Computed values

compound	symmetry	theory	density of states within about 0.2 eV of the Fermi energy [states/eV per atom]
HfSi	Cmmm	LDA	0.398
Al₄AsPTe₃	P6̄m2	PBE	0.294